DFT results

When the Au_Si defect in zinc-blende GeSi is calculated with HSE, the ZPL energy for hole capture by the -1 charge state is 0.61 eV.

We ran HSE on the S_O defect in MgO and found that its ZPL energy for electron capture by the +1 charge state is 5.91 eV, its structural relaxation energy after a defect of charge +1 captures an electron is 0.94 eV, its ⟨ħω⟩ (e⁻ capture, initial q = +1) is 72 meV, its lower bound on the HR factor for electron capture at charge +1 is 13.0, its classical barrier for nonradiative electron capture in the +1 charge state is 6.60 eV and its peak photon energy emitted if electron capture by the +1 charge state is radiative is 4.97 eV.

When the Ti_Al defect in In₃AlAs₄ [P4̄3m] (an ordered alloy) is calculated with DD-RSH-CAM (remark: this method missed its lab check on levels), the ZPL energy for electron capture by the +1 charge state is 0.86 eV, the structural relaxation energy after a defect of charge +1 captures an electron is 0.19 eV, the ⟨ħω⟩ (e⁻ capture, initial q = +1) is 26 meV, the lower bound on the HR factor for electron capture at charge +1 is 7.6, the classical barrier for nonradiative electron capture in the +1 charge state is 0.58 eV and the peak photon energy emitted if electron capture by the +1 charge state is radiative is 0.67 eV.

We ran HSE on the Wᵢ defect in GeSi₃ [P4̄m2] (an ordered alloy) (remark: a lower state may be missing; this method missed its lab check on levels) and found that its ZPL energy for electron capture by the +1 charge state is 0.58 eV, its structural relaxation energy after a defect of charge +1 captures an electron is 0.06 eV, its peak photon energy emitted if electron capture by the +1 charge state is radiative is 0.52 eV and its photoluminescence linewidth at room temperature for recombination of a conduction-band electron with the defect in charge state +1 is 0.13 eV.

We ran HSE on the P_N defect in c-BN and found that its ZPL energy for electron capture by the +1 charge state is 5.44 eV, its structural relaxation energy after a defect of charge +1 captures an electron is 0.60 eV, its ⟨ħω⟩ (e⁻ capture, initial q = +1) is 140 meV, its lower bound on the HR factor for electron capture at charge +1 is 4.3, its classical barrier for nonradiative electron capture in the +1 charge state is 9.81 eV and its peak photon energy emitted if electron capture by the +1 charge state is radiative is 4.84 eV.

We ran r2SCAN with HSE06 band edges on the Sb_Al defect in alpha-Al₂O₃ [R3̄c] and found that its ZPL energy for hole capture by the 0 charge state is 4.18 eV, its Franck–Condon shift for hole capture at charge 0 is 1.33 eV, its average phonon energy ⟨ħω⟩ for hole trapping at a defect of charge 0 is 76 meV, its lower limit of the Huang-Rhys parameter for hole capture at q = 0 is 17.4, its classical barrier height Eb for nonradiative h⁺ capture at q = 0 is 1.52 eV and its luminescence band width at room temperature for capture of a hole by the defect with charge 0 is 0.79 eV.

We ran HSE on the Ru_Pb defect in tetragonal PbTiO₃ and found that its ZPL energy for electron capture by the +1 charge state is 1.59 eV, its structural relaxation energy after a defect of charge +1 captures an electron is 0.96 eV, its ⟨ħω⟩ (e⁻ capture, initial q = +1) is 71 meV, its lower bound on the HR factor for electron capture at charge +1 is 13.5 and its classical barrier for nonradiative electron capture in the +1 charge state is 0.10 eV.

We ran HSE on the B_Al defect in InAl₇N₈ [Cm] (an ordered alloy, on the 4b site with 4 N neighbours at a mean 1.89 Å) and found that its ZPL energy for electron capture by the +1 charge state is 3.72 eV, its structural relaxation energy after a defect of charge +1 captures an electron is 0.91 eV, its ⟨ħω⟩ (e⁻ capture, initial q = +1) is 70 meV, its lower bound on the HR factor for electron capture at charge +1 is 13.0, its classical barrier for nonradiative electron capture in the +1 charge state is 2.17 eV and its peak photon energy emitted if electron capture by the +1 charge state is radiative is 2.81 eV.

When the Ti_Mo defect in 3R-MoS₂ [R3m] is calculated with DD-RSH-CAM (remark: this method missed its lab check on levels), the ZPL energy for electron capture by the -1 charge state is 0.76 eV, the structural relaxation energy after a defect of charge -1 captures an electron is 0.02 eV, the peak photon energy emitted if electron capture by the -1 charge state is radiative is 0.74 eV and the photoluminescence linewidth at room temperature for recombination of a conduction-band electron with the defect in charge state -1 is 0.08 eV.

We ran r2SCAN with HSE06 band edges on Mn on Ga's site in ZnInGaO4 [R3m] (remark: this method missed its lab check on levels) and found that its ZPL energy for electron capture by the +1 charge state is 1.99 eV, its structural relaxation energy after a defect of charge +1 captures an electron is 0.98 eV, its ⟨ħω⟩ (e⁻ capture, initial q = +1) is 75 meV, its lower bound on the HR factor for electron capture at charge +1 is 13.1, its classical barrier for nonradiative electron capture in the +1 charge state is 0.26 eV and its photoluminescence linewidth at room temperature for recombination of a conduction-band electron with the defect in charge state +1 is 0.67 eV.

We ran DD-RSH-CAM on the B_N defect in anosovite-type Ta₃N₅ (on the 4c site with 4 Ta neighbours at a mean 2.14 Å) (remark: an unsure finite-size correction) and found that its ZPL energy for hole capture by the +5 charge state is 1.35 eV, its Franck–Condon shift for hole capture at charge +5 is 0.71 eV, its average phonon energy ⟨ħω⟩ for hole trapping at a defect of charge +5 is 54 meV, its lower limit of the Huang-Rhys parameter for hole capture at q = +5 is 13.2, its classical barrier height Eb for nonradiative h⁺ capture at q = +5 is 0.14 eV and its PL band maximum ħω_max for radiative capture of a VBM hole in charge state +5 is 0.64 eV.

When Sc on Mg's site in rutile MgF2 [P42/mnm] is calculated with DD-RSH-CAM (remark: this method missed its lab check on levels), the ZPL energy for hole capture by the 0 charge state is 10.96 eV, the Franck–Condon shift for hole capture at charge 0 is 1.91 eV, the average phonon energy ⟨ħω⟩ for hole trapping at a defect of charge 0 is 61 meV, the lower limit of the Huang-Rhys parameter for hole capture at q = 0 is 31.4, the classical barrier height Eb for nonradiative h⁺ capture at q = 0 is 10.71 eV and the PL band maximum ħω_max for radiative capture of a VBM hole in charge state 0 is 9.05 eV.